Task: estimate the r2SCAN+D3(BJ)-ATM result for LaLuCu2O2Te2 (P4mm).
Answer: computed energy gap 1.46 eV